{"formula": "KReO4", "sg": "I41/a", "xc": "r2SCAN meta-GGA", "shear modulus G [GPa]": 13.7, "modulus of elasticity [GPa]": 34.9, "Poisson ratio": 0.27, "crystallographic density Dx [g/cm3]": 4.73, "modulus of hydrostatic compression [GPa]": 25.4, "AU": 0.30, "experiment": "density = 4.68 g/cm³ (tetragonal), bulk modulus = 18 GPa"}